Simulation summary

Compound & System & Method & Remark & Result \\
\hline
the gas-phase protolysis Ni(CH2CHCH2)Cp + CH3CH2OH → Ni(CH2CHCH2)(CH3CH2O) + CpH & - & ωB97X-D3(BJ) & - & S(TS) − S(separated reactants) at 298 K and 1 bar on the singlet spin surface -166.9 J/(mol K); ZPE contribution to ΔH‡ relative to the separated reactants on the singlet surface -8.7 kJ/mol \\
the gas-phase ligand exchange MoH2(EtCp)2 + AlH3 → MoH3(EtCp) + AlH2(EtCp) & - & ωB97X-D3(BJ) & - & entropy change from separated reactants to the triplet-path TS at 298 K and 1 bar -139.3 J/(mol K); ΔE_ZPE (triplet TS minus separated reactants) 3.6 kJ/mol \\
the gas-phase abstraction Al(CH3)2Cl + F → Al(CH2)(CH3)Cl + HF & - & ωB97X-D3(BJ) & - & activation entropy at 298 K and 1 bar relative to the separated reactants on the doublet surface -128.7 J/(mol K); zero-point energy correction to the activation enthalpy from separated reactants (doublet pathway) -5.9 kJ/mol \\
gas-phase reaction W(OH)Cl5 + H2O → W(OH)2Cl4 + HCl & - & ωB97X-D3(BJ) & - & S(TS) − S(separated reactants) at 298 K and 1 bar on the singlet spin surface -161.8 J/(mol K); ZPE contribution to ΔH‡ relative to the separated reactants on the singlet surface -1.0 kJ/mol \\
the gas-phase reaction AlMe2Et → AlHMe2 + C2H4 & - & PBE0-D3(BJ) & the same calculation in ωB97M-V missed its lab check; the saddle lies below the separated products & single-step entropy of activation, ΔS‡, at 298 K and 1 bar -32 J/(mol K) \\
homogeneous gas reaction in which RuF5 and SiCl4 swap ligands to yield RuClF4 and SiCl3F & - & ωB97X-D3(BJ) & - & S(TS) − ΣS(separated reactants) at 298 K and 1 bar, quartet path -175.1 J/(mol K); ZPVE correction to ΔH‡ (quartet path, separated-reactant reference) 3.7 kJ/mol \\
gas-phase reaction HfI4 + CH3CH2OH → Hf(CH3CH2O)I3 + HI & - & ωB97X-D3(BJ) & - & S(TS) − S(separated reactants) at 298 K and 1 bar on the singlet spin surface -153.8 J/(mol K); ZPE contribution to ΔH‡ relative to the separated reactants on the singlet surface -13.1 kJ/mol \\
reaction GeH4(g) + SiHCl3(g) → GeH3SiCl3(g) + H2(g) & - & ωB97X-D3(BJ) & - & S(TS) − S(separated reactants) at 298 K and 1 bar on the singlet spin surface -139.0 J/(mol K); ZPE contribution to ΔH‡ relative to the separated reactants on the singlet surface 0.9 kJ/mol \\
gas-phase protolysis Pt(CH3)(cod)(OH) + H2O → Pt(cod)(OH)2 + CH4 & cod: 1,5-cyclooctadiene & ωB97X-D3(BJ) & - & S(TS) − S(separated reactants) at 298 K and 1 bar on the singlet spin surface -159.6 J/(mol K); ZPE contribution to ΔH‡ relative to the separated reactants on the singlet surface -4.0 kJ/mol \\
gas-phase abstraction W((CH3)3CN)2(N(CH3)2)2 + CH3 → W(CH3C(CH2)(CH3)N)((CH3)3CN)(N(CH3)2)2 + CH4 & - & ωB97X-D3(BJ) & - & activation entropy at 298 K and 1 bar relative to the separated reactants on the doublet surface -142.1 J/(mol K); zero-point energy correction to the activation enthalpy from separated reactants (doublet pathway) -2.7 kJ/mol \\
gas-phase ligand exchange RhCl3 + Si(CH3)3(N(CH3)2) → Rh(N(CH3)2)Cl2 + SiCl(CH3)3 & - & ωB97X-D3(BJ) & a ground state's spin is unsure & S(TS) − S(separated reactants) at 298 K and 1 bar on the singlet spin surface -232.7 J/(mol K); ZPE contribution to ΔH‡ relative to the separated reactants on the singlet surface 10.6 kJ/mol \\
homogeneous gas reaction in which AlH(CH3)Cl and SiH4 swap ligands to yield AlH2Cl and SiH3CH3 & - & ωB97X-D3(BJ) & - & S(TS) − S(separated reactants) at 298 K and 1 bar on the singlet spin surface -161.6 J/(mol K); ZPE contribution to ΔH‡ relative to the separated reactants on the singlet surface 12.9 kJ/mol \\
gas-phase protolysis Sc(MeCp)3 + CH3OH → Sc(CH3O)(MeCp)2 + MeCpH & MeCpH: 1-methylcyclopentadiene & ωB97X-D3(BJ) & - & S(TS) − S(separated reactants) at 298 K and 1 bar on the singlet spin surface -177.5 J/(mol K); ZPE contribution to ΔH‡ relative to the separated reactants on the singlet surface -7.9 kJ/mol \\
gas-phase reaction Ga(C2H5)I2 + HI → GaI3 + C2H6 & - & ωB97X-D3(BJ) & - & S(TS) − S(separated reactants) at 298 K and 1 bar on the singlet spin surface -154.0 J/(mol K); ZPE contribution to ΔH‡ relative to the separated reactants on the singlet surface -0.2 kJ/mol \\
addition RuOF4(g) + HF(g) → Ru(OH)F5(g) & - & ωB97X-D3(BJ) & spin-contaminated & entropy change from separated reactants to the triplet-path TS at 298 K and 1 bar -124.4 J/(mol K); ΔE_ZPE (triplet TS minus separated reactants) -5.8 kJ/mol \\
gas-phase reaction of Ir(Me-amd)(CO)2 with Si2H6 by oxidative addition to form Ir(Me-amd)(SiH3)2(CO)2 & Me-amd: N,N'-dimethylacetamidinate & ωB97X-D3(BJ) & - & S(TS) − S(separated reactants) at 298 K and 1 bar on the singlet spin surface -180.4 J/(mol K); ZPE contribution to ΔH‡ relative to the separated reactants on the singlet surface 6.2 kJ/mol \\
gas-phase reaction Ir(hfac)(CO) + H2O → IrH(hfac)(OH)(CO) & hfac: hexafluoroacetylacetonate & ωB97X-D3(BJ) & - & S(TS) − S(separated reactants) at 298 K and 1 bar on the singlet spin surface -153.5 J/(mol K); ZPE contribution to ΔH‡ relative to the separated reactants on the singlet surface -0.3 kJ/mol \\
the gas-phase protolysis Rh(EtCp)(CO)2 + CH3CH2OH → Rh(CH3CH2O)(CO)2 + EtCpH & EtCpH: 1-ethylcyclopentadiene & ωB97X-D3(BJ) & - & S(TS) − S(separated reactants) at 298 K and 1 bar on the singlet spin surface -181.5 J/(mol K); ZPE contribution to ΔH‡ relative to the separated reactants on the singlet surface -8.2 kJ/mol \\
homogeneous gas reaction in which MoI4 and SiH(CH3)3 swap ligands to yield MoHI3 and SiI(CH3)3 & - & ωB97X-D3(BJ) & - & entropy change from separated reactants to the triplet-path TS at 298 K and 1 bar -168.9 J/(mol K); ΔE_ZPE (triplet TS minus separated reactants) 3.4 kJ/mol \\
gas-phase reaction HfI4 + CH3SH → Hf(CH3S)I3 + HI & - & ωB97X-D3(BJ) & - & S(TS) − S(separated reactants) at 298 K and 1 bar on the singlet spin surface -150.7 J/(mol K); ZPE contribution to ΔH‡ relative to the separated reactants on the singlet surface -5.7 kJ/mol \\
vapor-phase protolysis CrO2Cl2 + CH3CH(CH3)OH -> CrO2(CH3CH(CH3)O)Cl + HCl & - & ωB97X-D3(BJ) & - & S(TS) − S(separated reactants) at 298 K and 1 bar on the singlet spin surface -179.1 J/(mol K); ZPE contribution to ΔH‡ relative to the separated reactants on the singlet surface -9.1 kJ/mol \\
reaction Rh(hfac)(CO)2 + HI → RhI(CO)2 + Hhfac in the gas phase & Hhfac: hexafluoroacetylacetone (enol), hfac: hexafluoroacetylacetonate & ωB97X-D3(BJ) & - & S(TS) − S(separated reactants) at 298 K and 1 bar on the singlet spin surface -125.5 J/(mol K); ZPE contribution to ΔH‡ relative to the separated reactants on the singlet surface -1.4 kJ/mol \\
the gas-phase oxidative addition Ir(EtCp)(CO) + CH3OH → IrH(CH3O)(EtCp)(CO) & - & ωB97X-D3(BJ) & - & S(TS) − S(separated reactants) at 298 K and 1 bar on the singlet spin surface -190.4 J/(mol K); ZPE contribution to ΔH‡ relative to the separated reactants on the singlet surface -4.0 kJ/mol \\
gas-phase reaction AlCl3 + HBr → AlBrCl2 + HCl & - & ωB97X-D3(BJ) & - & S(TS) − S(separated reactants) at 298 K and 1 bar on the singlet spin surface -137.4 J/(mol K); ZPE contribution to ΔH‡ relative to the separated reactants on the singlet surface -2.1 kJ/mol \\
reaction RuCl4(g) + SiH2Cl2(g) → Ru(SiHCl2)Cl3(g) + HCl(g) & - & ωB97X-D3(BJ) & a ground state's spin is unsure & S(TS) − S(separated reactants) at 298 K and 1 bar on the singlet spin surface -167.4 J/(mol K); ZPE contribution to ΔH‡ relative to the separated reactants on the singlet surface -1.6 kJ/mol \\
oxidative addition RhCl3(g) + CH3CH2I(g) → Rh(C2H5)Cl3I(g) & - & ωB97X-D3(BJ) & a ground state's spin is unsure & S(TS) − S(separated reactants) at 298 K and 1 bar on the singlet spin surface -182.9 J/(mol K); ZPE contribution to ΔH‡ relative to the separated reactants on the singlet surface -1.7 kJ/mol \\
reaction WBr5(g) + SiHCl3(g) → W(SiCl3)Br4(g) + HBr(g) & - & ωB97X-D3(BJ) & - & activation entropy at 298 K and 1 bar relative to the separated reactants on the doublet surface -179.2 J/(mol K); zero-point energy correction to the activation enthalpy from separated reactants (doublet pathway) -6.9 kJ/mol \\
gas-phase reaction SiH3F + H2 → SiH4 + HF & - & ωB97X-D3(BJ) & - & S(TS) − S(separated reactants) at 298 K and 1 bar on the singlet spin surface -103.0 J/(mol K); ZPE contribution to ΔH‡ relative to the separated reactants on the singlet surface 10.3 kJ/mol \\
gas-phase reaction ReCl5 + CH3OH → Re(CH3O)Cl4 + HCl & - & ωB97X-D3(BJ) & - & entropy change from separated reactants to the triplet-path TS at 298 K and 1 bar -160.6 J/(mol K); ΔE_ZPE (triplet TS minus separated reactants) -8.4 kJ/mol \\
the gas-phase protolysis PtCl2(CO)2 + (CH3)2NNH2 → Pt(CH3N(CH3)NH)Cl(CO)2 + HCl & - & ωB97X-D3(BJ) & - & S(TS) − S(separated reactants) at 298 K and 1 bar on the singlet spin surface -186.2 J/(mol K); ZPE contribution to ΔH‡ relative to the separated reactants on the singlet surface -7.2 kJ/mol \\
homogeneous gas reaction in which Mo(CH3)F5 and Al(CH3)3 swap ligands to yield Mo(CH3)2F4 and Al(CH3)2F & - & ωB97X-D3(BJ) (ωB97X-V for some structures) & - & S(TS) − S(separated reactants) at 298 K and 1 bar on the singlet spin surface -193.9 J/(mol K); ZPE contribution to ΔH‡ relative to the separated reactants on the singlet surface 5.6 kJ/mol \\
gas-phase reaction Ta(CH3O)2I3 + CH3OH → Ta(CH3O)3I2 + HI & - & ωB97X-D3(BJ) & - & S(TS) − S(separated reactants) at 298 K and 1 bar on the singlet spin surface -173.7 J/(mol K); ZPE contribution to ΔH‡ relative to the separated reactants on the singlet surface -1.1 kJ/mol \\